First-principles data

Compound, Space group, System, Theory, Remark, Result
W2Se3Te, -, sheet, GGA-PBE, doubtful, E_vac − E_CBM 3.77 eV
Zr3NbN4, P-6m2, -, GGA-PBE, -, cell volume per atom 11.7 Å³/atom